- Y3Pt2Sn3 (Cmcm): r2SCAN meta-GGA E_form -1.08 eV per atom
- Bi3ReO8 (I213): r2SCAN shifted to the HSE06 gap long-wavelength limit of the optical refractive index n∞ 2.18, high-frequency relative permittivity 4.75, index of refraction at 589 nm 2.25, νd 22, direct absorption edge (α = 1 μm⁻¹) 3.94 eV, computed absorption threshold measured from the band-gap energy 0.08 eV
- BaRhCu2 (R-3m): r2SCAN meta-GGA G-modulus 23.8 GPa, Young's modulus E 64.2 GPa, ν 0.35, density ρ 7.06 g/cm3, hydrostatic bulk modulus 67.0 GPa, universal anisotropy index (5G_V/GR + KV/KR − 6) 7.8
- ZrV6Ge6 (P6/mmm): r2SCAN meta-GGA product of resistivity and electron mean free path along the least favourable axis 32.5 ×10⁻¹⁶ Ω m²